Calculations on Mg on Si's site next to O on C's site in 4H-SiC in P63mc (4H polytype, charge +1, spin 1/2, on the hexagonal site of C and the quasi-cubic site of Si, about C1 symmetry, nucleus: C with 4 Si at 1.88 to 1.90 Å, 2.89 Å from the atom with the most spin, the lower in isotropic coupling's size of 2 such) with HSE06 hybrid DFT yield a smallest-magnitude principal value of the ¹³C hyperfine tensor of 7.12 MHz, an A(¹³C) principal value (second largest in magnitude) of 7.24 MHz, a ¹³C hyperfine principal value A$_{zz}$ (largest in magnitude) of 27.1 MHz and a core spin-polarisation contribution to the ¹³C Fermi contact term of -7.14 MHz.